First-principles data

r²SCAN+U run on CuMn7(PO4)12 (P1, triclinic) finished: O 2p PDOS per atom integrated over occupied states = 4.9, oxygen 2p band centre (filled states only, Fermi level at zero) = -2.98 eV
r2SCAN run on Sc4Ir2CuZn (R-3m, rhombohedral) finished: N_3d(EF) of Sc in states/(eV·Sc atom) = 0.57, N_5d(EF) of Ir in states/(eV·Ir atom) = 0.35, N_3d(EF) of Cu in states/(eV·Cu atom) = 0.16, N_3d(EF) of Zn in states/(eV·Zn atom) = 0.013
r2SCAN run on Ti4Pd4Au (I4/mmm) finished: average QTAIM charge of Ti = 1.05 e, average QTAIM charge of Pd = -0.83 e, average QTAIM charge of Au = -0.71 e
r2SCAN run on MnCoGe (P4/nmm, tetragonal) finished: N_3d(EF) of Mn in states/(eV·Mn atom) = 0.49, N_3d(EF) of Co in states/(eV·Co atom) = 0.48, N_4s(EF) of Ge in states/(eV·Ge atom) = 0.027, N_4p(EF) of Ge in states/(eV·Ge atom) = 0.27